When the reaction N-H* + SiBr4 → N-SiBr3* + HBr (first ligand exchange) on β-Si3N4(0001) with 6.0 NH2 and 6.0 NH per nm² (1.50 nm² cell) is calculated with r²SCAN+rVV10, the outward dipole moment change Δμ per cell after the reaction step, relative to the surface before it, excluding any gas-phase product is -0.52 e Å.
We ran ωB97M-V/SMD//B3LYP-D4 with no outer waters on the aqueous conversion of [Ba(C3H3O4)(H2O)8]⁺ (capped square antiprismatic, singlet, ligand bound by 1 carboxyl O, protonated at carboxyl O) to [Ba(C3H3O4)(H2O)6]⁺ (dodecahedral, singlet, ligand bound by 2 carboxyl O, protonated at carboxyl O) (balanced by liquid water; ligand, in any protonation state: malonate) (remark: not checked against measurements) and found that its standard ΔG at 25 °C is -17.9 kJ/mol.
We ran DFT (r2SCAN) on a Hf atom occupying an Al lattice site paired with a Si atom occupying an Al lattice site in aluminum nitride (most stable configuration of each charge state) (remark: not checked against measurements) and found that its lowest principal value of the force dipole tensor at defect charge q = 0 (positive when it dilates the crystal) is 7.4 eV, its intermediate principal elastic dipole component, charge 0 (sign convention: positive = expansive) is 10.5 eV and its elastic dipole tensor, max. principal value (q = 0, > 0 for expansion) is 13.3 eV.
When a surface O atom (bonded to In, and to Si of the adsorbate; 0.6 Å above the adsorbate-free surface's top heavy atom) beside the adsorbed product of the step O-H* + SiH2(NEt2)2 → O-SiH2(NEt2)* + HNEt2 on hydroxylated cubic bixbyite In2O3(111) (3.4 bridging OH/nm²) (adsorbed at a surface density of 0.56 × 10¹⁴ per cm²) is calculated with HSE06 ΔSCF on r²SCAN+rVV10 geometries (remark: its lab check passed, but had no case like this; the product may have lower forms), the O 1s BE (vs. E_vac of the adsorbate-free surface, one-point calibration to experiment) is 534.50 eV and the O 1s core-level shift with respect to the substrate line is 0.68 eV.
We ran RPBE on Mg on a Ni site at the Σ5 (310)[001] symmetric tilt grain boundary of CaF2-type NiSi2 (one segregated atom for every 0.92 nm² of boundary) (remark: not checked against measurements) and found that its minimum segregation energy over all sites, relative to a substitutional site in bulk NiSi2 (negative if bound) is -2.55 eV.
We ran r²SCAN+rVV10 on a Cl atom (in BCl; bonded to B) of the adsorbed product of the step O-H* + O-BCl2* → (O)2BCl* + HCl (earlier: BCl3 binds at O-H and loses Cl as HCl) on amorphous InGaZnO4 with 6.9 OH per nm² (coverage 0.86 per nm²) (remark: one small patch, and a learned potential made the glass; the surface is metastable, as it has a lower form; the product may have lower forms) and found that its length of the Cl–B bond is 1.83 Å and its z − z(top heavy atom of the adsorbate-free surface) is 1.5 Å.
We ran PBE0-D3(BJ) on a saddle from the learned potential OrbMol-v2 on the gas-phase ligand exchange Pt(MeCp)(CH3)3 + GeH4 → PtH(MeCp)(CH3)2 + GeH3CH3 (remark: not checked against measurements; DFT didn't confirm this saddle) and found that its Eel(TS) − ΣE_el(isolated reactants) for the singlet path is 127.6 kJ/mol.
We ran DFT (r2SCAN) on an O atom (bonded to 1 In and 2 Ga; 2.51 Å from the defect) at interstitial H (charge -1; as H on metal; nearest metals Ga at 1.8 Å, In at 2.1 Å, In at 2.4 Å, In at 3.3 Å and Ga at 3.5 Å) in amorphous In-Ga-O with In:Ga = 1:2 (remark: such values missed their lab check; a learned potential made the glass; usually not the lowest form at this charge; includes a lasting rearrangement of the glass) and found that its ¹⁷O QCC (C_Q) is 5.44 MHz and its quadrupolar asymmetry parameter ηQ is 0.37.
When a rearranged configuration of a-SiO2 with free surface OH after HCl adsorption at 1.4 molecules/nm² (1.45 nm^2 surface supercell) is calculated with r²SCAN+rVV10 (remark: a rebuilt layer, which a real surface needn't reach; from a provisional projection; one patch of a glass that a learned potential made), the average O-Si back-bond ICOHP before surface modification (bonds that stay intact, surface O that receives 1 added H) is -8.95 eV and the mean ICOHP per intact O–Si back bond in the modified surface, surface O carrying 1 added H is -9.34 eV.
We ran harmonic transition-state theory on RPBE//rev-vdW-DF2 on Si2Cl6* → SiCl2SiCl3* + Cl* on the Ni-terminated (100) surface of δ-Ni2Si (b < a < c setting) with 1.9 CH2CHCH2/nm² preadsorbed (cell cross-section 1.05 nm^2) (remark: the saddle is mainly another motion than the bond's breaking; may be too fast, as any rise to the separated fragments isn't counted; the reactant is unbound in this method, so this means little) and found that its 200 °C forward rate constant, log10(k/s⁻¹) is 7.0, its 300 °C forward rate constant, log10(k/s⁻¹) is 7.9 and its 400 °C forward rate constant, log10(k/s⁻¹) is 8.5.
We ran DFT (r2SCAN) on the F-H complex (off-center substitutional F at the Mo site, interstitial H) in molybdenum [Im-3m, #229] (108 atoms in the defect-free supercell) (remark: not checked against measurements; may include binding to the vacancy beside F; the interaction reaches far, so further shells and periodic images may matter) and found that its binding energy of the lowest-energy configuration found (positive = attractive) is 0.987 eV.
We ran DD-PBE0 on HSE06 geometries on a Si atom occupying a B lattice site paired with the N vacancy in h-boron nitride [P63/mmc, #194] (charge state +1, total spin S = 1/2, near-C2 symmetry, experimental lattice constants) and found that its integrated spin density summed over all B sites is 0.67 electrons, its integrated spin density summed over all N sites is 0.16 electrons and its integrated spin density summed over all Si sites is 0.17 electrons.